Calculated properties

r²SCAN+rVV10 run on α-cristobalite SiO2(101) with 4.9 single silanols per nm², etch step (*O)SiF3 + PF3(g) → *OPF2 + SiF4(g) (PF3 breaking the last Si-O back bond; once the site has reacted with 2 HF), 1.63 nm² cell finished: pre-reaction highest occupied energy level of the slab with respect to vacuum = -8.25 eV, vacuum-referenced lowest unoccupied eigenvalue of the slab prior to the step = -1.62 eV, E_HOMO − E_vac of the slab (after the step, any gaseous product desorbed) = -7.47 eV, position of the slab's lowest empty electronic level after the step and loss of any gaseous product (vacuum level set to zero) = -1.49 eV